Calculated properties

gas-phase OH⁺ formation via e⁻ + SiCl2(OH)2 → SiCl2(OH) + OH⁺ + 2e⁻ by B2GP-PLYP-D3(BJ)//ωB97X-D3(BJ) (remark: not checked against measurements) => thermochemical threshold at 0 K 18.53 eV
unsupported 6-cation-layer Hf0.5Zr0.5O2 (001) slab cleaved from the tetragonal P42/nmc phase, indexed on a 3.6 × 3.6 × 5.2 Å cell, Hf and Zr in alternate planes, with 1 × (3 O replaced by 2 N) on each face per 26 Å² cell by one-shot HSE06 on r2SCAN+rVV10 orbitals and geometries (remark: not checked against measurements; the film left that phase as it relaxed, and what it became depends on the search; the k-mesh can miss a band edge) => ionisation potential averaged over the two faces 7.58 eV, EA (average of both surfaces) 3.20 eV, calculated energy band gap (counting any surface states) 4.4 eV
F_i defect in amorphous In-Zn oxide, cation ratio In:Zn = 2:1, charge -1, as a fluoride ion, with F bonded to Zn at 2.04 Å, In at 2.21 Å, In at 2.54 Å by DFT-r2SCAN (remark: a learned potential made the glass) => harmonic frequency of the defect's highest localized mode with the host clamped 404 cm-1, q_Bader of that F -0.82 e
sublimation 1/2 Zn2(C10H12NO)2(Et)2(s) → ZnC12H17NO(g) (C10H12NO has SMILES CC(C)N=c1cccccc1[O-]), molecular crystal, space group P-1, 1 formula unit per primitive cell by r2SCAN-D4//rev-vdW-DF2 (remark: the same calculation in rev-vdW-DF2 missed its lab check on differences between like compounds) => vibrationless sublimation energy Δ_subE at 0 K 121.0 kJ/mol, subl. enthalpy (298 K, ΔE_static − 2RT approximation) 116.0 kJ/mol
gaseous Ru(OAc)2, name: bis(acetato)ruthenium by ωB97M-V without VV10//ωB97X-D3(BJ) (remark: not checked against measurements) => α_iso (static, electronic) 14.0 Å³
bare Mo(110), bis(acetylacetonato)dioxomolybdenum adsorbed on a full inhibitor layer of acetylacetone (enol) (bound by Hacac → C5H7O2* + ½ H2; 3.3 per nm²), less one molecule per cell,, 1.54 nm² cell by rev-vdW-DF2//r2SCAN+rVV10 (remark: not checked against measurements; the inhibitors move aside, over an unknown barrier) => energy change on adsorption of the intact molecule (negative if bound) -2.15 eV
uncovered (110) face of tungsten, Si atom (bonded to H and 3 Cl) of intact adsorbed SiHCl3, coverage 0.88 per nm² by PBEsol ΔSCF on r2SCAN+rVV10 geometries (remark: its lab check passed, but had no case like this; at best metastable, as a reacted form is lower) => EB(Si 2p3/2) (EF = 0, calibrated to one experimental line) 102.77 eV
the reaction Al(acac)Cl* → Al(acac)* + Cl* on Al/Co-terminated CoAl(110), acac: acetylacetonate by rev-vdW-DF2 => Al–Cl distance in the transition state, breaking bond 2.63 Å, abs(ν_imag) at the TS, rigid slab 60 cm-1, q_Bader(ads) at the TS 0.41 e, ZPE correction to Ea,fwd 0.04 eV
gaseous Ir(EtCp)(C2H4)2⁺, doublet, cation of: (ethylcyclopentadienyl)bis(ethylene)iridium by ωB97X-D3(BJ) => zero-point energy correction 6.880 eV
elementary step N2O* + * → N2* + O* on Rh(111) by harmonic transition-state theory on RPBE//rev-vdW-DF2 => log10 of the reverse rate constant in s⁻¹ at 300 °C, per site at unit coverages -10.8, log10 of the reactive uptake coefficient per gas-surface collision at T = 300 °C -6.0
gas-phase reaction FeI3 → FeI2 + I by r2SCAN-D4//PBE0-D3(BJ) => bond dissociation enthalpy, ΔH_298 186.1 kJ/mol
initially pristine wurtzite ZnO(10-10) with HF adsorbed at 8.9 nm⁻², 1.34 nm² cell by r2SCAN+rVV10 (remark: a rebuilt layer, which a real surface needn't reach; from a provisional projection) => ⟨ICOHP⟩ of intact O–Zn back bonds, before modification, surface O sites taking up 1 added H -1.87 eV, mean ICOHP per intact O–Zn back bond in the modified surface, surface O carrying 1 added H -2.16 eV
disordered RuO2 layer on Ru(0001), with 3.8 OH per nm² (a model of ruthenium's native oxide), reaction O-H* + Hf(NMe2)4 → O-Hf(NMe2)3* + HNMe2 (Hf(NMe2)4 = tetrakis(dimethylamido)hafnium) at a full inhibitor layer of aniline (bound by aniline + OH* → C6H6N* + H2O; 3.8 per nm²), less one molecule per cell,, 1.57 nm² cell by r2SCAN+rVV10 (remark: not checked against measurements; its electronic state is in doubt; one patch of a glass that a learned potential made) => E(adsorbed products) − E(separated reactants) -1.50 eV, ΔE, separated reactants → separated products -0.94 eV
electron-attachment-induced cleavage of vapor-phase GeF2Cl2 into neutral GeFCl2 and the atomic fluorine anion by ωB97M-V//ωB97X-D3(BJ) (remark: not checked against measurements) => thermochemical threshold at 0 K 1.79 eV
polar orthorhombic (Pca21) HfO2 with Y on 6.25% of the cation sites and compensating vacancies on 1.56% of the O sites, (111) film at +3% biaxial strain, one quasi-random Hf30Y2O63 cell by r2SCAN+rVV10 (remark: not checked against measurements) => calculated energy band gap (counting any defect levels) 4.0 eV
AlN in P63mc, growth-type intrinsic stacking fault (I1) on (0001), under 2% tensile biaxial strain in the plane by LDA on r2SCAN geometries (remark: not checked against measurements) => planar fault energy 137 mJ/m²